DFT results

Compound & Method & Remark & Log10 of the desorption rate constant in s⁻¹ (200 °C) & Log10 of the desorption rate constant in s⁻¹ (300 °C) & Log10 of the desorption rate constant in s⁻¹ (400 °C) \\
\hline
CH$_{3}$C(CH$_{2}$)OH_ads on molybdenum (110) & detailed balance with unit sticking on optB88-vdW//rev-vdW-DF2 & the same calculation in rev-vdW-DF2 missed its lab check on binding energies & -1.3 & 2.1 & 4.5 \\
Al(CH$_{3}$)$_{3}$_ads on ruthenium (10$\bar{1}$5) & detailed balance with unit sticking on optB88-vdW//rev-vdW-DF2 & the same calculation in rev-vdW-DF2 missed its lab check on binding energies; some starts fell apart, so it may be short-lived & -9.7 & -5.0 & -1.7 \\